DFT results

Crystal, Space group, Theory, Remark, E_form [eV atom⁻¹]
tetragonal PtRuHfSi2, I-4m2, hybrid DFT (HSE06), doubtful: it includes the strain energy of another functional's geometry, -0.95